| Compound | Space group | Functional | Result | expt. |
|---|---|---|---|---|
| tetragonal La6Sn3S2 | #139 | DFT-r2SCAN | D_calc 5.453 g/cm³; mean nearest-neighbor separation 2.904 Å; lattice parameter a 5.352 Å; lattice parameter c 26.66 Å; average S-site bond length (5 nearest neighbors) 2.757 Å | - |
| C5H9I4Hg2NO2 | P1 | HSE06+D3 | D_calc 4.155 g/cm³; mean nearest-neighbor separation 1.502 Å; lattice parameter a 7.875 Å; length of lattice vector b 10.54 Å; lattice parameter c 11.36 Å; average distance from the I site to the atoms in its nearest-neighbour shell 2.875 Å | - |
| monoclinic Al2GaSe3 | #12 | HSE06+D3 | D_calc 3.908 g/cm³; mean nearest-neighbor separation 2.439 Å; lattice parameter a 17.05 Å; length of lattice vector b 3.751 Å; lattice parameter c 9.989 Å; β (conventional cell) 106.4 deg | - |
| SrNbS3 | Pm-3m | DFT-r2SCAN | D_calc 4.058 g/cm³; mean nearest-neighbor separation 2.619 Å; lattice parameter a 4.838 Å; average S-site bond length (2 nearest neighbors) 2.419 Å | - |
| rhombohedral Cd3Be5Te8 | #160 | DFT-r2SCAN | D_calc 5.367 g/cm³; mean nearest-neighbor separation 2.531 Å; lattice parameter a 4.214 Å; lattice parameter c 84.70 Å; average Be-site bond length (4 nearest neighbors) 2.520 Å | - |
| rhombohedral Cd3Al2S5Se | #146 | DFT-HSE06 | D_calc 3.809 g/cm³; mean nearest-neighbor separation 2.371 Å; lattice parameter a 7.075 Å; lattice parameter c 19.02 Å; average Cd-site bond length (4 nearest neighbors) 2.567 Å | - |
| monoclinic CaAg2GeS3Se | #4 | DFT-HSE06 | D_calc 4.306 g/cm³; mean nearest-neighbor separation 2.380 Å; lattice parameter a 7.038 Å; length of lattice vector b 6.666 Å; lattice parameter c 8.283 Å; β (conventional cell) 91.62 deg | - |
| trigonal ScY6GaN8 | #156 | DFT-r2SCAN | D_calc 4.903 g/cm³; mean nearest-neighbor separation 2.256 Å; lattice parameter a 3.950 Å; lattice parameter c 19.06 Å; average Y-site bond length (4 nearest neighbors) 2.294 Å | - |
| tetragonal K2ZrI4Br2 | #87 | DFT-HSE06 | D_calc 3.713 g/cm³; mean nearest-neighbor separation 2.953 Å; lattice parameter a 8.157 Å; lattice parameter c 11.25 Å; average distance from the I site to the atoms in its nearest-neighbour shell 2.878 Å | - |
| trigonal HgMg7S6Se2 | #156 | DFT-r2SCAN | D_calc 3.133 g/cm³; mean nearest-neighbor separation 2.468 Å; lattice parameter a 4.073 Å; lattice parameter c 26.60 Å; average Mg-site bond length (4 nearest neighbors) 2.487 Å | - |
| rhombohedral Bi4Te3 | #166 | r2SCAN+D3(BJ) | D_calc 8.255 g/cm³; mean nearest-neighbor separation 3.090 Å; lattice parameter a 4.442 Å; lattice parameter c 86.09 Å; average distance from the Te site to the atoms in its nearest-neighbour shell 3.165 Å | Bi4Te3 (pilsenite, R-3m): density = 8.45 g/cm³ |
| monoclinic Ba2Ca2Ag4BiSb3 | #8 | DFT-PBEsol | D_calc 6.869 g/cm³; mean nearest-neighbor separation 2.949 Å; lattice parameter a 18.58 Å; length of lattice vector b 4.778 Å; lattice parameter c 8.273 Å; β (conventional cell) 116.4 deg | - |